Computed values

According to r2SCAN, for the best-conducting or the mean polarisation, tetragonal Co-Ga-Al compound CoGa4Al (#140) (remark: above a zero of ε1 at 0.57 eV that is too damped to count) has an energy of the lowest-lying plasmon mode for the most conducting or the mean polarization of 15.63 eV.
At the r2SCAN, for the best-conducting or the mean polarisation level, hexagonal sodium rhodium arsenide (NaRh6As4) (#187) (remark: above a zero of ε1 at 0.44 eV that is too damped to count) shows an energy of the lowest-lying plasmon mode for the most conducting or the mean polarization of 19.84 eV.
According to r2SCAN, for the best-conducting or the mean polarisation, khatyrkite (CuAl2) has an energy of the lowest-lying plasmon mode for the most conducting or the mean polarization of 16.30 eV.
According to r2SCAN, for the best-conducting or the mean polarisation, orthorhombic Tb-Ni-Ga compound Tb3Ni2Ga9 (#71) (remark: above a zero of ε1 at 1.10 eV that is too damped to count) has an energy of the lowest-lying plasmon mode for the most conducting or the mean polarization of 14.51 eV.
According to r2SCAN+rVV10, for the best-conducting or the mean polarisation, Na8Au3 (R-3m) (remark: above a zero of ε1 at 4.08 eV that is too damped to count) has an energy of the lowest-lying plasmon mode for the most conducting or the mean polarization of 7.53 eV.
According to r2SCAN, for the best-conducting or the mean polarisation, tetragonal Ta-Co-Ga compound TaCo4Ga3 (#139) (remark: above a zero of ε1 at 1.01 eV that is too damped to count) has an energy of the lowest-lying plasmon mode for the most conducting or the mean polarization of 19.76 eV.
At the PBEsol, for the best-conducting or the mean polarisation level, hexagonal Y-In-Bi compound Y10In3Bi3 (#189) (wavelength: 633, thickness: 10) (remark: above a zero of ε1 at 0.42 eV that is too damped to count) shows an energy of the lowest-lying plasmon mode for the most conducting or the mean polarization of 12.66 eV.
According to r2SCAN, for the best-conducting or the mean polarisation, tetragonal Ca-Rh-Bi compound CaRhBi2 (#129) (remark: above a zero of ε1 at 4.33 eV that is too damped to count) has an energy of the lowest-lying plasmon mode for the most conducting or the mean polarization of 13.80 eV.
At the r2SCAN+rVV10, for the best-conducting or the mean polarisation level, Th5Sn4 (P63/mcm) (remark: above a zero of ε1 at 2.00 eV that is too damped to count) shows an energy of the lowest-lying plasmon mode for the most conducting or the mean polarization of 14.46 eV.
At the r2SCAN, for the best-conducting or the mean polarisation level, hexagonal Sm-Cd-Ga compound SmCdGa (#189) (remark: above a zero of ε1 at 0.27 eV that is too damped to count) shows an energy of the lowest-lying plasmon mode for the most conducting or the mean polarization of 12.23 eV.
According to r2SCAN+rVV10, for the best-conducting or the mean polarisation, orthorhombic Ta4BTe8 (#55) (remark: above a zero of ε1 at 0.64 eV that is too damped to count) has an energy of the lowest-lying plasmon mode for the most conducting or the mean polarization of 19.48 eV.
At the PBEsol, for the best-conducting or the mean polarisation level, orthorhombic yttrium germanide (YGe2) (#65) (wavelength: 633, thickness: 10) (remark: above a zero of ε1 at 1.35 eV that is too damped to count) shows an energy of the lowest-lying plasmon mode for the most conducting or the mean polarization of 15.53 eV.
At the r2SCAN, for the best-conducting or the mean polarisation level, tetragonal niobium silicide (Nb5Si4) (#92) (remark: above a zero of ε1 at 2.19 eV that is too damped to count) shows an energy of the lowest-lying plasmon mode for the most conducting or the mean polarization of 20.04 eV.
According to r2SCAN, for the best-conducting or the mean polarisation, hexagonal Zr-Mn-Bi compound Zr6MnBi2 (#189) (remark: above a zero of ε1 at 0.65 eV that is too damped to count) has an energy of the lowest-lying plasmon mode for the most conducting or the mean polarization of 16.37 eV.
At the r2SCAN, for the best-conducting or the mean polarisation level, ThFe2Al10 (Cmcm) (remark: above a zero of ε1 at 0.27 eV that is too damped to count) shows an energy of the lowest-lying plasmon mode for the most conducting or the mean polarization of 16.47 eV.
According to PBEsol, for the best-conducting or the mean polarisation, trigonal yttrium zirconium nitride (Y3Zr2N4) (#164) (wavelength: 633, thickness: 10) (remark: above a zero of ε1 at 0.33 eV that is too damped to count) has an energy of the lowest-lying plasmon mode for the most conducting or the mean polarization of 13.49 eV.
At the r2SCAN, for the best-conducting or the mean polarisation level, rhombohedral Y-Th compound Y3Th2 (#166) shows an energy of the lowest-lying plasmon mode for the most conducting or the mean polarization of 12.54 eV.
At the r2SCAN, for the best-conducting or the mean polarisation level, orthorhombic hafnium antimonide (HfSb) (#63) (remark: above a zero of ε1 at 0.38 eV that is too damped to count) shows an energy of the lowest-lying plasmon mode for the most conducting or the mean polarization of 17.78 eV.
According to r2SCAN, for the best-conducting or the mean polarisation, orthorhombic Hf-Nb-Mn compound Hf2NbMn3 (#38) (remark: above a zero of ε1 at 0.49 eV that is too damped to count) has an energy of the lowest-lying plasmon mode for the most conducting or the mean polarization of 17.98 eV.
At the r2SCAN+rVV10, for the best-conducting or the mean polarisation level, orthorhombic Ca-Ni-In compound CaNiIn4 (#63) shows an energy of the lowest-lying plasmon mode for the most conducting or the mean polarization of 11.79 eV.
At the r2SCAN, for the best-conducting or the mean polarisation level, hexagonal Er-Cd-Ga compound ErCdGa (#189) (remark: above a zero of ε1 at 0.31 eV that is too damped to count) shows an energy of the lowest-lying plasmon mode for the most conducting or the mean polarization of 12.42 eV.
At the r2SCAN, for the best-conducting or the mean polarisation level, monoclinic calcium rhodium carbide (Ca4Rh3C5) (#12) (remark: above a zero of ε1 at 1.46 eV that is too damped to count) shows an energy of the lowest-lying plasmon mode for the most conducting or the mean polarization of 11.96 eV.
At the r2SCAN, for the best-conducting or the mean polarisation level, hexagonal barium oxide (Ba3O) (#193) (remark: above a zero of ε1 at 1.26 eV that is too damped to count) shows an energy of the lowest-lying plasmon mode for the most conducting or the mean polarization of 3.33 eV.
At the r2SCAN, for the best-conducting or the mean polarisation level, InZr4S8 (R-3m) shows an energy of the lowest-lying plasmon mode for the most conducting or the mean polarization of 0.89 eV.
At the PBEsol, for the best-conducting or the mean polarisation level, kotulskite (PdTe) (wavelength: 800, thickness: 10) (remark: above a zero of ε1 at 3.08 eV that is too damped to count) shows an energy of the lowest-lying plasmon mode for the most conducting or the mean polarization of 10.53 eV.
At the r2SCAN, for the best-conducting or the mean polarisation level, Nd3Cu4Sn4 (Immm) (remark: above a zero of ε1 at 0.79 eV that is too damped to count) shows an energy of the lowest-lying plasmon mode for the most conducting or the mean polarization of 13.82 eV.
According to r2SCAN, for the best-conducting or the mean polarisation, orthorhombic zirconium tantalum nitride (Zr3TaN2) (#63) (remark: above a zero of ε1 at 1.64 eV that is too damped to count) has an energy of the lowest-lying plasmon mode for the most conducting or the mean polarization of 17.86 eV.
At the r2SCAN+rVV10, for the best-conducting or the mean polarisation level, hexagonal rubidium yttrium telluride (RbY3Te4) (#194) shows an energy of the lowest-lying plasmon mode for the most conducting or the mean polarization of 1.54 eV.
At the r2SCAN, for the best-conducting or the mean polarisation level, orthorhombic La-Hg compound La3Hg13 (#38) shows an energy of the lowest-lying plasmon mode for the most conducting or the mean polarization of 10.57 eV.
At the r2SCAN, for the best-conducting or the mean polarisation level, tetragonal yttrium gallium oxide (Y4Ga2O) (#139) (remark: above a zero of ε1 at 0.38 eV that is too damped to count) shows an energy of the lowest-lying plasmon mode for the most conducting or the mean polarization of 12.89 eV.
At the r2SCAN, for the best-conducting or the mean polarisation level, rhombohedral mercury lead antimonide (HgPb2Sb2) (#166) (wavelength: 633, thickness: 10) shows an energy of the lowest-lying plasmon mode for the most conducting or the mean polarization of 12.70 eV.
According to r2SCAN, for the best-conducting or the mean polarisation, trigonal Fe-Co-Ga compound Fe2Co3Ga (#164) (remark: above a zero of ε1 at 1.06 eV that is too damped to count) has an energy of the lowest-lying plasmon mode for the most conducting or the mean polarization of 16.09 eV.